Calculated properties

## Sr4AlSi3 in Pmm2
r2SCAN results
states at the Fermi level per eV per atom of its element (Sr 4d): 0.26
states at the Fermi level per eV per atom of its element (Al 3p): 0.49
states at the Fermi level per eV per atom of its element (Si 3p): 0.12

## K2GeSeS2 in P-1
r2SCAN+rVV10 results
formation energy: -1.08 eV/atom

## Mg3TiO2(BO3)2 in Pmc21
r2SCAN results
nearest neighbours (B–O): 1.34 Å
nearest neighbours (Ti–O): 1.79 Å
nearest neighbours (Mg–O): 1.99 Å

## Pd2AuAl2 in P4/mbm
r2SCAN results
interband ε2 (3 eV): 15
interband ε2 (5 eV): 5.2

## AgRh2S4 in Fd-3m
r2SCAN results
interband ε2 (0.5 eV): 15
interband ε2 (0.75 eV): 7.6
interband ε2 (1 eV): 4.3
interband ε2 (1.25 eV): 3.9
interband ε2 (1.5 eV): 9.9
interband ε2 (2 eV): 9.6

## silver antimony sulfide (AgSbS2) in P21/m
r2SCAN+rVV10 results
mean electron effective mass: 0.34 m_e

## KMoO2F3 in Imma
r2SCAN results
distance to the next valence band: 0.15 eV

## Cr3GaC2 in P63/mmc
r2SCAN results
unscreened plasma energy of free electrons: 3.28 eV
least unscreened plasma energy over polarisations: 2.36 eV
lowest plasmon: 12.92 eV
sunlight absorbed by an opaque piece: 47 %
daylight through a 10 nm film: 26 %
width of hyperbolic range: 0.00 eV

## FrLiS in P4/nmm
r2SCAN+rVV10 results
field gradient Vzz (Fr): 7.67 ×10²¹ V/m²
field gradient's asymmetry (Fr): 0.00
field gradient Vzz (Li): 0.113 ×10²¹ V/m²
field gradient's asymmetry (Li): 0.00
quadrupole coupling size (Li): 0.109 MHz
highest NQR line (Li): 0.055 MHz

## ZrVO4 in P21/c
r2SCAN+U results
volume: 11.3 Å³/atom

## Li8N2Te in I41md
GW (G₀W₀@r2SCAN) results
computed band gap: 3.96 eV

## Nb4GaGeC2 in P-6m2
r2SCAN results
colour CIELAB (L*): 74
colour CIELAB (a*): 3
colour CIELAB (b*): -3
colour CIELAB (C*): 4

## Rb2(AsF6)Br in C2/m
r2SCAN results
electron density of states mass: 0.93 m_e
effective density of conduction states at 300 K: 2.3e+19 per cm³
distance to the next conduction band: 2.32 eV
hole mass: 38 m_e
hole density of states mass: 29 m_e
effective density of valence states at 300 K: 4e+21 per cm³

## SrRh4As3 in P4/mmm
r2SCAN results
electrons per atom (filled shells, Rh 4d): 8.3
band centre from the Fermi level (filled shells, Rh 4d): -3.01 eV
electrons per atom (filled shells, As 4s): 1.6
band centre from the Fermi level (filled shells, As 4s): -12.23 eV
electrons per atom (filled shells, As 4p): 3.6
band centre from the Fermi level (filled shells, As 4p): -4.67 eV

## Rb3LiCd2F9 in P-3m1
r2SCAN results
states at the Fermi level per eV per atom of its element (Cd 4d): 0.29
states at the Fermi level per eV per atom of its element (F 2p): 0.25

## SrHg2 in P6/mmm
r2SCAN results
colour CIELAB (L*): 80
colour CIELAB (a*): 6
colour CIELAB (b*): 11
colour CIELAB (C*): 12